DFT results

According to HSE06 hybrid DFT, ordered TiI1.5Cl1.5 (Amm2, No. 38) has a calculated minimum direct energy gap of 2.24 eV and a calculated band gap with SOC of 2.20 eV.
At the r2SCAN+rVV10 level, C11H8ClN5O7 (P-1, No. 2) shows a calculated minimum direct energy gap of 1.68 eV.